DFT-HSE06 predicts that a freestanding sheet of NiCO5 [P1] (1 layer) (remark: doubtful: the run may have ended in a false, metastable or unconverged electronic or spin state) has a computed energy band gap of 1.8 eV.

DFT-r2SCAN predicts that ordered Y2Si0.75Ge1.25O7 [P1] (remark: doubtful: the cell isn't fully relaxed) has a m_h* (harmonic average over directions) of 4.829 m_e, a G_VRH of 63.17 GPa, an E_Hill of 166.2 GPa, an energy relative to the composition-weighted average of Y2Ge2O7 and Y2Si2O7 in their P43212 forms of 1.820 meV atom⁻¹, a ν_VRH of 0.315 and an aggregate compressional wave velocity V_P of 7.013 km/s.

TM predicts that a (110)-oriented Ra2LaOsO6 surface [Fm-3m] (12.2 Å film) (remark: not the ground state) has a work function Φ of 2.9 eV.

DFT-HSE06 predicts that the (110) surface of SnGe2 [Imma] (8.0 Å film, hydrogen-capped) has a computed energy band gap of 1.9 eV.

DFT-HSE06 predicts that iridium substituting for tantalum (Ir_Ta) in Ta2O5 [Cmmm] (1 in 8) has a computed gap between the highest occupied and lowest unoccupied levels of 1.586 eV and a net magnetic moment of the simulation cell (spin only) of 2 μ_B.

DFT (LDA) gives MgCdZnSe3 [P3m1] (remark: doubtful) an average high-frequency dielectric constant of 6.976 and an orientationally averaged refractive index in the long-wavelength limit of 2.641.

PBEsol+DMFT predicts that a slab cut parallel to the (110) plane of TaCuZn2 (about 8 Å thick, with Co for the outermost Cu) has a computed energy band gap of 0.0 eV.

DFT-HSE06 predicts that a (100)-oriented RbLiWO4 surface [I-4] (5.8 Å film) has a computed energy band gap of 6.2 eV.

DFT-HSE06 predicts that the (100) surface of CaPdAuGa2 [P4/nmm] (4.2 Å film) (remark: doubtful) has a work function Φ of 3.6 eV.

DFT-r2SCAN predicts that CoMoP2 [P6_3/mmc] has a volume per atom of 13 Å³/atom.

vdW-DF2 predicts that a (10-10)-oriented ordered W0.625Mo0.375 surface [R32] (10.2 Å film) has a work function Φ of 4.7 eV.

MACE-MPA-0 (machine-learned potential) predicts that KNaBeGeCl6 [R3] has a Debye characteristic temperature from elastic data of 165.1 K.

SevenNet-0 (machine-learned potential) gives Pd2Co2Ni2SiGe2 [Pm] a ΔE_f of -0.4 eV/atom.

DFT-r2SCAN predicts that a (010)-oriented Ti2Pt3 surface [Cmcm] (7.1 Å film) has a surface energy σ of 1.6 J/m².

optPBE-vdW predicts that a neutral interstitial boron atom (B_i) in CoNi7 [P-6m2] (24-atom cell) has an electronic DOS in a window of about ±0.4 eV centered on the Fermi energy of 1.473 states/eV per atom, a spin polarisation near the Fermi level of -63.14 %, a net magnetic moment of the simulation cell (spin only) of 15.54 μ_B and a largest on-site spin moment of 1.715 μ_B.

SCAN gives KNa2YBrCl5 [P1] (remark: doubtful: it includes the strain energy of another functional's geometry) an energy relative to the composition-weighted average of KNa2YCl6 and KNa2YBr6 in their R3 forms of -1.460 meV atom⁻¹.